Computed values

compound; case; theory; remark; ΔE_des of the etch product [eV]
amorphous Al2O3 (7.2 F nm⁻²); reaction AlH* + 2 F* → Al vacancy + AlHF2(g) at a top Al atom (originally bonded to 2 O and 2 F), 1.11 nm² surface cell; rev-vdW-DF2//r2SCAN+rVV10; "not checked against measurements; one patch of a glass that a learned potential made; the surface is metastable, as it has a lower form"; 2.59
(111) surface of CdF2; reaction Cd(hfac)* + F* → Cd vacancy + CdF(hfac)(g) at a top Cd atom (originally bonded to 7 F), 1.50 nm² surface cell; ωB97M-V//r2SCAN+rVV10; not checked against measurements; 4.31
fluorinated β-Ga2O3 (010) surface with an F coverage of 11.6 nm⁻²; reaction Ga(hfac)2* + F* → Ga vacancy + GaF(hfac)2(g) at a top Ga atom (originally bonded to 3 F and 2 O), 1.37 nm² surface cell; HSE06-D3(BJ)//r2SCAN+rVV10; "not checked against measurements; a state may be metastable; the surface is metastable, as it has a lower form"; 3.38
InF3(01-12); reaction InCl2* + F* → In vacancy + InFCl2(g) at a top In atom (originally bonded to 6 F), 1.17 nm² cell; r2SCAN+rVV10; "not checked against measurements; a state may be metastable"; 4.11
CoCl2(10-14); reaction Co(PEt3)2* + 2 Cl* → Co vacancy + CoCl2(PEt3)2(g) at a top Co atom (originally bonded to 5 Cl), 1.49 nm² cell; HSE06-D3(BJ)//r2SCAN+rVV10; "not checked against measurements; another spin state is close in energy; crowded by its periodic images"; 2.21
(10-14) surface of NiCl2; reaction Ni(TMEDA)* + 2 Cl* → Ni vacancy + NiCl2(TMEDA)(g) (TMEDA = tetramethylethylenediamine) at a top Ni atom (originally bonded to 5 Cl), 1.44 nm² surface cell; r2SCAN+rVV10; not checked against measurements; 2.82
amorphous AlF3 (a-AlF3); reaction Al(Me2amd)2* + F* → Al vacancy + AlF(Me2amd)2(g) (Me2amd = N,N'-dimethylacetamidinate) at a top Al atom (originally bonded to 5 F), 1.39 nm² surface cell; rev-vdW-DF2//r2SCAN+rVV10; "not checked against measurements; one site of one small amorphous model"; 3.91
(0001) surface of LaF3; reaction La(OiPr)2* + F* → La vacancy + LaF(OiPr)2(g) at a top La atom (originally bonded to 9 F), 1.33 nm² surface cell; RPBE//r2SCAN+rVV10; not checked against measurements; 2.30
fluorinated wurtzite ZnO(10-10), with 11.9 F per nm²; reaction Zn(NMe3)* + 2 F* → Zn vacancy + ZnF2(NMe3)(g) at a top Zn atom (originally bonded to 4 F and 1 O), 1.34 nm² cell; ωB97M-V//r2SCAN+rVV10; "not checked against measurements; a state may be metastable; the surface is metastable, as it has a lower form"; 2.83
pristine monoclinic HfO2(-111); reaction Hf(acac)4* + 4 H* (on O) → Hf vacancy holding 4 H + Hf(acac)4(g) at a top Hf atom (originally bonded to 6 O), 1.31 nm² surface cell; ωB97M-V//r2SCAN+rVV10; "not checked against measurements; a state may be metastable; crowded by its periodic images"; 3.97
amorphous HfF4 (a-HfF4); reaction Hf(acac)* + 3 F* → Hf vacancy + HfF3(acac)(g) at a top Hf atom (originally bonded to 6 F), 1.39 nm² surface cell; r2SCAN+rVV10; "not checked against measurements; one site of one small amorphous model"; 3.62
β-ZrF4(100) with one additional formula unit of ZrF4; reaction ZrCl2* + 2 F* → ZrF2Cl2(g) at the added Zr atom (originally bonded to 6 F), 1.54 nm² surface cell; HSE06-D3(BJ)//r2SCAN+rVV10; not checked against measurements; 1.53
(110) surface of ZnF2; reaction ZnH* + F* → Zn vacancy + ZnHF(g) at a top Zn atom (originally bonded to 5 F), 1.65 nm² surface cell; r2SCAN+rVV10; "not checked against measurements; a state may be metastable"; 2.90
GaF3(01-12) at its fivefold site; reaction Ga(OCH3)* + 2 F* → Ga vacancy + GaF2(OCH3)(g) at a top Ga atom (originally bonded to 5 F), 2.01 nm² cell; RPBE//r2SCAN+rVV10; not checked against measurements; 2.46
amorphous HfO2 (6.7 F nm⁻²); reaction HfCl3* + F* → Hf vacancy + HfFCl3(g) at a top Hf atom (originally bonded to 5 F and 1 O), 1.19 nm² surface cell; HSE06-D3(BJ)//r2SCAN+rVV10; "not checked against measurements; a state may be metastable; one patch of a glass that a learned potential made; the surface is metastable, as it has a lower form"; 4.05
amorphous AlOF (a-AlOF); reaction Al(HCOO)* + 2 F* → Al vacancy + AlF2(HCOO)(g) at a top Al atom (originally bonded to 4 F and 2 O), reconstructed surface, 1.39 nm² cell; HSE06-D3(BJ)//r2SCAN+rVV10; "not checked against measurements; one site of one small amorphous model"; 5.69
fluorinated rutile SnO2(110) surface with F coverage of 9.3 nm⁻²; reaction Sn(hfac)2* + 2 F* → Sn vacancy + SnF2(hfac)2(g) at a top Sn atom (originally bonded to 5 O and 1 F), 1.29 nm² surface cell; rev-vdW-DF2//r2SCAN+rVV10; "not checked against measurements; a state may be metastable; crowded by its periodic images; sensitive to the slab's thickness"; 2.24
amorphous ZrF4 (a-ZrF4); reaction Zr(acac)2* + 2 F* → Zr vacancy + ZrF2(acac)2(g) at a top Zr atom (originally bonded to 6 F), 1.39 nm² surface cell; rev-vdW-DF2//r2SCAN+rVV10; "not checked against measurements; a state may be metastable; crowded by its periodic images; one site of one small amorphous model"; 2.96
(100)-oriented δ-ZnCl2 surface; reaction Zn(N2H4)* + 2 Cl* → Zn vacancy + ZnCl2(N2H4)(g) at a top Zn atom (originally bonded to 4 Cl), 1.82 nm² surface cell; HSE06-D3(BJ)//r2SCAN+rVV10; not checked against measurements; 2.43
(10-14) surface of MgCl2; reaction Mg(HCOO)* + Cl* → Mg vacancy + MgCl(HCOO)(g) at a top Mg atom (originally bonded to 5 Cl), 1.56 nm² surface cell; HSE06-D3(BJ)//r2SCAN+rVV10; not checked against measurements; 3.36
ScF3(100) at its sixfold site; reaction Sc(acac)* + 2 F* → Sc vacancy + ScF2(acac)(g) at a top Sc atom (originally bonded to 6 F), 1.62 nm² cell; ωB97M-V//r2SCAN+rVV10; "not checked against measurements; includes a rearrangement of the surface; the vacancy's form may be peculiar to r2SCAN+rVV10"; 4.62
adatom-bearing Ru(0001); reaction Ru(CO)* → Ru(CO)(g) at the added Ru atom (originally bonded to 3 Ru), 1.57 nm² surface cell; rev-vdW-DF2//r2SCAN+rVV10; "not checked against measurements; its electronic state is in doubt"; 4.50
α-PdCl2(110); reaction Pd(CO)2* + 2 Cl* → Pd vacancy + PdCl2(CO)2(g) at a top Pd atom (originally bonded to 4 Cl), 1.55 nm² surface cell; r2SCAN+rVV10; "not checked against measurements; a state may be metastable"; 2.83
(001) surface of SnF4; reaction Sn(acac)3* + F* → Sn vacancy + SnF(acac)3(g) at a top Sn atom (originally bonded to 6 F), 1.65 nm² surface cell; HSE06-D3(BJ)//r2SCAN+rVV10; "not checked against measurements; a state may be metastable; crowded by its periodic images"; 3.69